First-principles data

formula, system, method, remark, "Et − Ev (+2/+1), Si [eV]"
an O vacancy near the interface of HfO2/SiO2 on Si(001), "1.3 Å into the amorphous SiO2 from interface 4, the lower (001) face of Si against SiO2, at a site bonded to 2 Si", HISS, one site in one model; a metastable level in HSE06; the same calculation in HSE06 missed its lab check, 0.27